First-principles data

Ce2TeSe3 in Pma2 by r²SCAN+rVV10 => formation enthalpy -1.82 eV/atom